Calculated properties

Compound  Symmetry  System  Theory  Remark  Ionization energy [eV]
Sn₂Ge₂Se₃Te  Pm  atomically thin sheet, 1-layer slab  PBEsol  doubtful  4.28
WMoTe4  Pmma  sheet, 2 layers  WC  -  4.75